{"formula": "Sr2Ti3O8", "sg": "C2/m", "case": "temperature: 700, phases: crystal", "xc": "r2SCAN", "AIMD crystal volume at 700 K [A^3/atom]": 13.74}